First-principles data

3C-Ag(100)/orthorhombic Y3GaO6(110) interface by r²SCAN+rVV10 with HSE06 band edges (remark: this method failed a lab check: a barrier's change between two metals on one substrate) -> n-type Schottky barrier 2.15 eV, p-type Schottky barrier 3.29 eV
tetragonal Ni3P(101)/rhombohedral MgTiO3(0001) interface by r²SCAN+rVV10 with HSE06 band edges (remark: this method failed a lab check: a barrier's change between two metals on one substrate) -> n-type Schottky barrier 1.60 eV, p-type Schottky barrier 3.67 eV
Fm-3m Pd(111) on P63/mmc MoSe2(0001) by r²SCAN+rVV10 with HSE06 band edges (remark: this method failed a lab check: a barrier's change between two metals on one substrate) -> n-type Schottky barrier 0.788 eV, p-type Schottky barrier 0.613 eV
Mo(110) coating on MgO(001) (rock salt structure) by r²SCAN+rVV10 with HSE06 band edges -> n-type Schottky barrier 2.90 eV
Y3Si5 on top of InGaP2(001) by r²SCAN with HSE06 band edges (remark: this method failed a lab check: a barrier's change between two contacts on one III–V crystal; this method failed a lab check: a barrier's change between two nitrides or other such compounds on Si or Ge) -> n-type Schottky barrier 0.172 eV, p-type Schottky barrier 1.56 eV
α-FeSi2 on top of InGaAs2(001) by r²SCAN with HSE06 band edges (remark: this method failed a lab check: a barrier's change between two contacts on one III–V crystal; this method failed a lab check: a barrier's change between two nitrides or other such compounds on Si or Ge) -> n-type Schottky barrier -0.214 eV, p-type Schottky barrier 0.733 eV
ML GeS/Pd(110) interface by r²SCAN+rVV10 with HSE06 band edges (remark: the sheet didn't stay whole; this method failed a lab check: a barrier's change between two contacts, against spectra) -> n-type Schottky barrier 1.35 eV, p-type Schottky barrier 1.05 eV
hexagonal FeSn(10-10)/rhombohedral SrCN2(11-20) interface by r²SCAN+rVV10 with HSE06 band edges (remark: this method failed a lab check: a barrier's change between two metals on one substrate) -> n-type Schottky barrier 2.07 eV, p-type Schottky barrier 2.34 eV
face-centered cubic Pd(100)/tetragonal La2O2Te(101) interface by r²SCAN+rVV10 with HSE06 band edges (remark: this method failed a lab check: a barrier's change between two metals on one substrate) -> n-type Schottky barrier 1.41 eV, p-type Schottky barrier 1.20 eV
pyrite-type PdAs2(100)/tetragonal CdZnTe2(100) [zincblende (110)] interface by r²SCAN+rVV10 with HSE06 band edges (remark: this method failed a lab check: a barrier's change between two metals on one substrate) -> n-type Schottky barrier 0.787 eV, p-type Schottky barrier 0.742 eV
face-centered cubic Al(111)/tetragonal Cu2HgGeS4(103) interface, lattice match 2 by r²SCAN+rVV10 with HSE06 band edges (remark: this method failed a lab check: a barrier's change between two metals on one substrate) -> n-type Schottky barrier 0.0811 eV, p-type Schottky barrier 1.00 eV
hexagonal TiSe(10-10)/tetragonal AgAlSe2(110) interface by r²SCAN+rVV10 with HSE06 band edges (remark: this method failed a lab check: a barrier's change between two metals on one substrate) -> n-type Schottky barrier 0.271 eV, p-type Schottky barrier 2.04 eV
hexagonal Ti(10-10)/tetragonal Sr4P2O(101) interface by r²SCAN+rVV10 with HSE06 band edges (remark: this method failed a lab check: a barrier's change between two metals on one substrate) -> n-type Schottky barrier 0.0379 eV, p-type Schottky barrier 1.87 eV
hexagonal TaS2(0001)/triclinic Ca2V2O7(001) interface by r²SCAN+rVV10 with HSE06 band edges (remark: this method failed a lab check: a barrier's change between two metals on one substrate) -> n-type Schottky barrier 2.85 eV, p-type Schottky barrier 1.66 eV
face-centered cubic Au(111)/monoclinic MgWO4(010) interface by r²SCAN+rVV10 with HSE06 band edges (remark: this method failed a lab check: a barrier's change between two metals on one substrate) -> n-type Schottky barrier 1.76 eV, p-type Schottky barrier 3.05 eV
ML HfSe2/Td-WTe2 interface by r²SCAN+rVV10 with HSE06 band edges (remark: this method failed a lab check: a barrier's change between two contacts, against spectra) -> n-type Schottky barrier 0.224 eV, p-type Schottky barrier 0.913 eV